Computed values

compound & case & functional & total energy with respect to the P3m1 structure [meV atom⁻¹] \\
\hline
moissanite-6H (CSi) & initial symmetry P63mc, configuration 1 & GFN1-xTB (tight binding) & 2.00 \\